When the reaction Si-O + HF → Si-F + H-O of one molecule with one Si-O bond in amorphous Hf2Si2O5N2 (at one 1.68 Å bond picked as typical, with the attacked Si bonded to 2 O and 2 N, and the leaving O to 1 Si and 2 Hf at angles of 92° and 127° to the bond) is calculated with r²SCAN on r²SCAN+rVV10 geometries (remark: the same calculation in r2SCAN+rVV10 missed its lab check on reaction energies; a learned potential made the glass; other bonds change too; the search is unsure in glasses with a metal; the attacked bond doesn't fully break), the reaction energy relative to the gas-phase molecule and the pristine glass (negative = exothermic) is -0.10 eV.
When the reaction HfCl4 → HfCl3* + Cl* (dissociative adsorption) on clean cobalt (0001) surface (slab model with a 0.84 nm² lateral cell) is calculated with r²SCAN+rVV10, the ΔE_ZPE of the intrinsic activation barrier (adsorbed state → TS) is 0.00 eV, the ZPE correction to the transition state energy, referenced to the separated reactants is 0.00 eV, the ΔE_ZPE of adsorption, prior to reaction is 0.00 eV and the change in zero-point energy from the separated reactants to the product is 0.01 eV.
When the elementary step SiHCl₃* → SiCl₃* + H* on CoSi(100) (Co/Si termination, O precoverage 7.7 nm⁻²) (slab area 1.17 × 10⁻¹⁴ cm² per cell) is calculated with harmonic transition-state theory on RPBE//rev-vdW-DF2 (remark: the surface itself rearranges; the layer rearranges into a lower form than its reference; an adsorbed state may be short-lived; it may split as it lands; the layer has a lower arrangement that the search missed; counts from the reactant's rearranged layer; the barrier may be too low, as DFT didn't follow the whole path; the reactant is unbound in this method, so this means little), the log10(k_1/s⁻¹), forward step, T = 200 °C is 5.2, the log10(k_1/s⁻¹), forward step, T = 300 °C is 6.5 and the log10(k_1/s⁻¹), forward step, T = 400 °C is 7.3.
We ran LAK on r²SCAN geometries on an O atom (bonded to 2 In, 1 Ga and 1 Zn; 3.89 Å from the defect) at interstitial H (charge -1; as H on metal; nearest metals In at 1.8 Å, Zn at 2.0 Å, In at 2.8 Å, In at 2.9 Å and Ga at 2.9 Å) in amorphous In-Ga-Zn-O (In:Ga:Zn = 2:1:1) (remark: such values missed their lab check; a learned potential made the glass; usually not the lowest form at this charge) and found that its ¹⁷O QCC (C_Q) is 2.46 MHz.
When platinum in Fm-3m (under (111)[-1-12] shear, all other stress components relaxed) is calculated with r2SCAN (remark: a lower, probably false magnetic state was set aside; past the first instability in r2SCAN), the shortest Pt–Pt bond length at peak stress among bonds present in the unstrained crystal is 2.7 Å and the d_max(Pt–Pt) at peak stress over the neighbour pairs of the undeformed lattice is 2.97 Å.
When the reaction B-O + H2O → B-OH + H-O of one molecule with one B-O bond in BPSG with an atomic ratio B:P:Si = 3:2:14 (modeled as Si₂₈B₆P₄O₇₅) (attack on B with 3 O ligands, at one bond of length 1.36 Å selected for a low TS, leaving O attached to 1 B and 1 Si at 160° relative to the bond) is calculated with r²SCAN+rVV10 (remark: not checked against measurements; the glass is a bond-switching model), the initial-state energy (molecule next to the bond) referenced to the free gas and the bare glass is -0.58 eV.
When diffusion of the Si vacancy along the (103)[010] symmetric tilt grain boundary in C11b MoSi2 is calculated with PBEsol (remark: not checked against measurements), the defect segregation energy, E_seg, from the MoSi₂ bulk to the boundary (negative for attraction) is -1.86 eV.
When iodine-modified NiSi(010) (initially bare, 7.1 adsorbed I/nm², Pnma indexing with b as the smallest lattice constant) (periodic surface cell, 1.13 nm² in area) is calculated with r²SCAN+rVV10 (remark: a rebuilt layer, which a real surface needn't reach; from a provisional projection; the starting surface has a lower form), the mean ICOHP of the intact Ni–Si back bonds before modification, for surface Ni bonded to 1 I of the added atoms is -2.15 eV and the mean ICOHP per intact Ni–Si back bond in the modified surface, surface Ni carrying 1 added I is -2.12 eV.